First-principles data

At the DFT-PBEsol level, Mo self-diffusion along the Σ13 (510)[001] symmetric tilt grain boundary in bcc Mo (remark: the same calculation in r2SCAN missed its lab check; may depend on the cell's width) shows a migration barrier of the Mo self-interstitial (along [1-50]) of 2.22 eV.
According to DFT-PBEsol, Mo self-diffusion along the coincidence interface of Mo(110) with Ru(0001) (coincidence lattice with 15:16 surface cells, θ = 24.7°, ε(Ru) = 3%, 0.9%) (remark: the same calculation in r2SCAN missed its lab check; an idealized interface; metastable, as the host can rebuild around the defect; may depend on the cell's width) has a migration barrier of the Mo self-interstitial (along [-111]) of 1.77 eV and a migration barrier of the Mo self-interstitial (along [1-12]) of 1.77 eV.
According to DFT-r2SCAN, Mo self-diffusion along the coincidence interface of Mo(110) with Ti(0001) (coincidence lattice with 15:14 surface cells, θ = 0.4°, ε(Ti) = 1.4%, -0.6%) (remark: this method missed its lab check; an idealized interface; may depend on the cell's width; metastable, as the host can rebuild around the defect; the interface's composition is only metastable; not relaxed in its magnetic state) has a migration barrier of the Mo self-interstitial (along [-111]) of 6.75 eV and a migration barrier of the Mo self-interstitial (along [1-12]) of 6.31 eV.